Calculated properties

crystal  space group  case  functional  remark  E_f [eV]
Pt3Au2Cu4  C2/m  neutral Pt-on-Cu antisite (next to 3 Au, 3 Cu and 6 Pt), 36-atom cell, from the pure elements  PET-OMat-S (machine-learned potential)  -  0.15
B2 YIn  -  C_i× defect, 32-atom supercell, Y-rich conditions  LDA  doubtful: it includes the strain energy of another functional's geometry  0.49
PbCdSn2S4  Pm, no. 6  V_Sn× defect (3-fold site), 32-atom simulation cell, with respect to the elemental phases  BEEF-vdW  doubtful: it includes the strain energy of another functional's geometry  0.81
Sr4Mg3Al  P4/mmm  neutral Mg vacancy (14-fold site), 32-atom cell, from the pure elements  PBEsol  -  0.65
Sc2AuGa3  P3m1, no. 156  Sc_i× defect, 36-atom simulation cell, with respect to the elemental phases  r2SCAN+SOC  doubtful: it includes the strain energy of another functional's geometry  2.29
InAlPAs  P-4m2, no. 115  Al_As× defect, 32-atom simulation cell, with respect to the elemental phases  rev-vdW-DF2  -  2.53
Cu2ZnSnS4  I-4, no. 82  V_Cu× defect (site 2 of 2), 32-atom simulation cell, with respect to the elemental phases  PET-OMat-S (machine-learned potential)  -  0.64
Mg4IrCu  P4/mmm, no. 123  C_i× defect, 24-atom simulation cell, with respect to the elemental phases  r²SCAN  -  1.63
Ti5WRu4  P4/mmm, no. 123  V_Ti× defect (site 1 of 3), 40-atom simulation cell, with respect to the elemental phases  HSE06  doubtful: it includes the strain energy of another functional's geometry  5.37
Ca2Ru2O7  Imma  neutral Ru vacancy (site 1 of 2), 44-atom cell, from the pure elements  r²SCAN  doubtful  8.69
SrScSb  P4/nmm, no. 129  V_Sr× defect, 24-atom simulation cell, with respect to the elemental phases  optB88-vdW  doubtful: it includes the strain energy of another functional's geometry  1.57
Y6Al2N  Fm-3m, no. 225  H_i× defect, 36-atom simulation cell, with respect to the elemental phases  PBEsol  -  -1.06
Ti5Ir6Zn  C2/m, no. 12  Zn_Ti× defect (site 3 of 3), 24-atom simulation cell, with respect to the elemental phases  r²SCAN  -  0.35
ZrV3Mo2N6  P3m1, no. 156  Vac_V× defect (site 2 of 3), 48-atom simulation cell, with respect to the elemental phases  HSE06  doubtful: it includes the strain energy of another functional's geometry  3.27
Ni6In2N  P4/mmm, no. 123  N_i× defect, 36-atom simulation cell, with respect to the elemental phases  r2SCAN+rVV10  -  2.29
Mn2FeAl  F-43m, no. 216  V_Al× defect, 32-atom simulation cell, with respect to the elemental phases  PBEsol  doubtful  2.97
K2HfTaO6  Fm-3m, no. 225  V_Hf× defect, 40-atom simulation cell, with respect to the elemental phases  HSE06  doubtful: it includes the strain energy of another functional's geometry  21.80
CdSn5Se6  C2/m, no. 12  Sn_Se× defect (site 2 of 2), 36-atom simulation cell, with respect to the elemental phases  HSE06  -  1.81
Ag2HgBr4  I-42m, no. 121  Ar_i× defect, 35-atom simulation cell, with respect to the elemental phases  HSE06  doubtful: it includes the strain energy of another functional's geometry  0.98
ScPdAuZn  F-43m  neutral Pd-on-Zn antisite, 32-atom cell, from the pure elements  MACE-MPA-0 (machine-learned potential)  -  -0.14
Au4Ag3Al  P4/mmm, no. 123  Al_Au× defect (12-fold site), 32-atom simulation cell, with respect to the elemental phases  r²SCAN  -  -0.08
A15 W3Si  -  H_i× defect, 32-atom supercell, Si-rich conditions  PBEsol  -  1.17
RbCaVCl6  P312, no. 149  Ca_i× defect, 27-atom simulation cell, with respect to the elemental phases  PBEsol  -  -4.03
Pt2Pd8Bi  P-1, no. 2  V_Pd× defect (site 3 of 4), 33-atom simulation cell, with respect to the elemental phases  PET-OMAD-S (machine-learned potential)  -  0.96
Cd2OS  Cmc2_1, no. 36  V_Cd× defect (4-fold site), 32-atom simulation cell, with respect to the elemental phases  PBEsol+D3(BJ)  doubtful: it includes the strain energy of another functional's geometry  4.11
La6SnBi  P4/mmm, no. 123  V_La× defect (next to 4 Bi and 8 La), 32-atom simulation cell, with respect to the elemental phases  HSE06  doubtful: it includes the strain energy of another functional's geometry  0.81
Pb4S2SeTe  Pm, no. 6  V_Se× defect, 32-atom simulation cell, with respect to the elemental phases  HSE06  doubtful: it includes the strain energy of another functional's geometry  2.43
Hf2RuRh  Fm-3m, no. 225  H_i× defect, 32-atom simulation cell, with respect to the elemental phases  HSE06  doubtful: it includes the strain energy of another functional's geometry  0.16
Pt11In5  P2/m, no. 10  V_Pt× defect (site 1 of 7), 32-atom supercell, Pt-rich conditions  PBEsol  -  1.41
Pt4SSe4Te3  Pm, no. 6  V_Pt× defect (site 4 of 4), 24-atom simulation cell, with respect to the elemental phases  r2SCAN+rVV10  -  2.74
ordered SnS0.8Se1.2  P3m1, no. 156  V_Se× defect (site 2 of 6), 45-atom simulation cell, with respect to the elemental phases  LDA  doubtful: it includes the strain energy of another functional's geometry  1.29
SnSi4C2Ge3  Cm, no. 8  Ge_C× defect, 30-atom simulation cell, with respect to the elemental phases  r²SCAN  -  -0.42